formula  functional  remark  result
bond scission of adsorbed CH<sub>3</sub>CH(CH<sub>3</sub>)CH<sub>3</sub> that gives CH<sub>3</sub>C(CH<sub>3</sub>)CH<sub>3</sub>* and H* on ruthenium (10-15)  harmonic transition-state theory on optB88-vdW//rev-vdW-DF2  the same calculation in rev-vdW-DF2 missed its lab check on barriers  log10 of the forward rate constant in s⁻¹ (200 °C) 8.7; log10 of the forward rate constant in s⁻¹ (300 °C) 9.4; log10 of the forward rate constant in s⁻¹ (400 °C) 9.9; log10 of the backward rate constant in s⁻¹ (300 °C, per site at unit coverages) 6.9; log10 of the reaction probability per collision from the gas (300 °C) -0.4
lone ruthenium (Ru) atom on free-standing pristine monolayer 1H-WSe<sub>2</sub>, lattice stretched 4% in both in-plane directions  rev-vdW-DF2 on r2SCAN+rVV10 geometries  the same calculation in r2SCAN+rVV10 missed its lab check  binding energy (at its deepest site, against the free atom, positive if bound) 3.65 eV; energy relative to the free atom (at the transition state for passing through) -2.48 eV